r²SCAN gives a $\mathrm{Cu_{Mg}}$ center (next to 1 Mg, 3 Ru and 12 Zn) in Mg$_{3}$RuZn$_{8}$ (P3m1) (substituted fraction x = 1/9) an average DOS within approximately ±0.4 eV of the Fermi level of 0.224 states/eV per atom. r²SCAN+D3(BJ)-ATM predicts that a 2D sheet of Hf$_{2}$ZrTaS$_{8}$ (C2/m) (number of layers: 2) has a calculated band-gap energy of 0.00 eV. HSE06 gives Y2NiZn (P4/mmm) (remark: doubtful: it includes the strain energy of another functional's geometry) a ΔH$_{f}$ of -0.38 eV atom⁻¹. r²SCAN gives a $\mathrm{V_{Pt}}^{×}$ center in Pt$_{2}$Pd$_{9}$Ag (P4/mmm) (pure-element reservoirs, 24-atom supercell) an energy of formation of 1.26 eV. PBEsol gives the (11-20) surface of SrAuAs (P63/mmc) (4.5 Å film) an ionization potential of 3.75 eV. r²SCAN gives a $\mathrm{Si_{Al}}$ center in Ni$_{2}$CuAl (R$\bar{3}$m) (Si doping level: 25%) an average DOS within approximately ±0.4 eV of the Fermi level of 0.788 states/eV per atom and a largest local spin magnetic moment μ$_{spin}$ of 0.656 μB. PBEsol+DMFT predicts that RbCrVCl6 (P312) has a calculated band-gap energy of 2.38 eV. MACE-MPA-0 (machine-learned potential) gives Pb$_{2}$Sn$_{4}$S$_{3}$Se$_{3}$ (P$\bar{3}$m1) an elastic stiffness constant C$_{44}$ of 33.13 GPa, a Hill-averaged Poisson ratio of 0.316, a longitudinal sound speed in the polycrystalline material of 3.503 km s⁻¹, a polycrystalline shear wave velocity of 1.818 km s⁻¹ and a θ$_{D}$ from elastic constants of 201.5 K. HSE06+D3(BJ) gives a $\mathrm{S_{Se}}^{×}$ center (site 4 of 7) in Sn$_{2}$Ge$_{2}$SSe$_{7}$ (P3m1) (36-atom simulation cell) a calculated largest energy gap near the Fermi level of 0.552 eV and a calculated HOMO-LUMO energy gap ΔE$_{HL}$ of 0.552 eV. r²SCAN-L gives a 2D sheet of ScTaS$_{4}$ (P2/m) (1-layer slab) (remark: doubtful: it includes the strain energy of another functional's geometry) a ΔH$_{f}$ of -1.48 eV atom⁻¹. PBEsol predicts that a $\mathrm{Cr_{Ge}}$ center in full-Heusler MnCo$_{2}$Ge (substituted fraction x = 1/8) has a cell parameter a of 5.651 Å, an average distance from the dopant site to its 8 nearest neighbors of 2.424 Å and a relative change in mean atomic volume of -0.089 %. AM05 gives a RbC(0 1 0) slab (Pnma) (d$_{slab}$ = 9.4 Å) an ionization potential of 2.44 eV. HSE06 gives a Mg$_{2}$La$_{3}$In$_{4}$(0 1 0) slab (C2/m) (d$_{slab}$ = 5.0 Å) (remark: doubtful: it includes the strain energy of another functional's geometry) an E$_{surf}$ of 0.93 J/m2. PET-OMat-S (machine-learned potential) gives Zr$_{3}$MoAl$_{2}$N$_{2}$ (P3m1) an elastic stiffness constant C$_{44}$ of 104.9 GPa, a Hill-averaged Poisson ratio of 0.245, a longitudinal sound speed in the polycrystalline material of 6.495 km s⁻¹, a polycrystalline shear wave velocity of 3.774 km s⁻¹ and a θ$_{D}$ from elastic constants of 497.5 K. PBEsol gives a CaCuZnAl(11$\bar{2}$0) slab (R3m) (d$_{slab}$ = 6.4 Å) an E$_{surf}$ of 1.15 J/m2. r²SCAN gives a $\mathrm{Sb_{Co}}$ center (next to 3 B) in Cr23C6-type Co$_{23}$B$_{6}$ (substituted fraction x = 1/23) an average DOS within approximately ±0.4 eV of the Fermi level of 0.843 states/eV per atom, a spin polarisation in the vicinity of the Fermi level of -63.14 %, a net spin magnetization integrated over the cell of 33.83 μB and a largest local spin magnetic moment μ$_{spin}$ of 2.293 μB. WC gives Cs$_{2}$Se$_{3}$ (Cmc2$_{1}$) (remark: doubtful: it includes the strain energy of another functional's geometry) a ΔH$_{f}$ of -0.83 eV atom⁻¹. PET-OMat-S+D3(BJ) (machine-learned potential) predicts that Sn$_{2}$GeS$_{2}$Se$_{4}$ (C2/m) has a lowest zone-center optical phonon frequency (negative if imaginary) of 46.12 cm^-1. HSE06 predicts that Pd substituting for Ni in NiCu2O4 (Fddd) (1 in 4) (remark: doubtful: it includes the strain energy of another functional's geometry) has a substitutional energy of 2.92 eV. In experiments on undoped MgTe (β, wurtzite, P63mc), the band gap is 3.49 eV (direct). LDA predicts that a $\mathrm{Ir_{Mg}}$ center in wurtzite magnesium telluride (Ir doping level: 2.78%) (remark: doubtful) has a calculated largest energy gap near the Fermi level of 0.832 eV. HSE06 gives V$_{2}$Co$_{2}$PtNi$_{3}$ (I4mm) an average DOS within approximately ±0.4 eV of the Fermi level of 0.536 states/eV per atom, a spin polarisation in the vicinity of the Fermi level of -11.53 % and a largest local spin magnetic moment μ$_{spin}$ of 2.180 μB. HISS gives Sr$_{2}$Cu$_{4}$GeP$_{3}$ (P$\bar{4}$m2) an average DOS within approximately ±0.4 eV of the Fermi level of 0.223 states/eV per atom. GAM predicts that a $\mathrm{Si_{In}}$ center (site 8 of 8) in In$_{8}$PAs$_{3}$Sb$_{4}$ (Pmm2) (substituted fraction x = 1/16) (remark: doubtful: it includes the strain energy of another functional's geometry) has a substitutional energy of 0.86 eV. HSE06 gives a $\mathrm{Ni_{Pd}}$ center in YPt$_{5}$Pd$_{2}$ (Pbam) (substituted fraction x = 1/8) an average DOS within approximately ±0.4 eV of the Fermi level of 0.571 states/eV per atom, a spin polarisation in the vicinity of the Fermi level of -6.33 %, a net spin magnetization integrated over the cell of 2.516 μB and a largest local spin magnetic moment μ$_{spin}$ of 1.511 μB. PBEsol predicts that a cobalt aluminide(0 0 1) slab (P2$_{1}$3) (d$_{slab}$ = 9.1 Å) has a work function of 4.54 eV. HSE06 predicts that an Au$_{5}$Cu$_{2}$(0 0 1) slab (C2/c) (d$_{slab}$ = 10.9 Å) (remark: doubtful: the cells may differ in a second way, such as a distortion that only some of them made, so their differences needn't come from the stated change) has a work function of 4.93 eV. SevenNet-l3i5 (machine-learned potential) gives Y$_{4}$Ag (I4/mmm) a Hill shear modulus of 18.14 GPa, a VRH Young's modulus of 48.17 GPa, an elastic stiffness constant C$_{11}$ of 70.50 GPa, an elastic stiffness constant C$_{12}$ of 33.75 GPa, an elastic stiffness constant C$_{13}$ of 37.50 GPa and an elastic stiffness constant C$_{33}$ of 61.56 GPa. r²SCAN gives Mn substituting for Mo (4-fold site) in MoRuCoSi3 (R3m) (1 in 6) a cell parameter a of 3.872 Å, a unit-cell edge length c of 39.57 Å, an average distance from the dopant site to its 4 nearest neighbors of 2.300 Å and a relative change in mean atomic volume of -1.428 %. HSE06 predicts that a V$_{4}$CrMn(1 1 0) slab (P4/mmm) (d$_{slab}$ = 4.1 Å) has a calculated band-gap energy of 0.00 eV. rev-vdW-DF2 predicts that the (100) surface of Cd4HgTe5 (I-4m2) (9.2 Å film) has an E$_{vac}$ − E$_{CBM}$ of 3.99 eV. HSE06 predicts that a $\mathrm{V_{O}}^{×}$ center (site 2 of 2) in Sc$_{2}$PbZrO$_{6}$ (R3) (30-atom simulation cell) has an average outward displacement of the defect's nearest neighbors of 0.075 Å and a largest displacement of a host atom of 0.440 Å. HSE06 predicts that a neutral Ti vacancy in HfTi4N4 (I4/m) (36-atom cell) has an average DOS within approximately ±0.4 eV of the Fermi level of 0.306 states/eV per atom.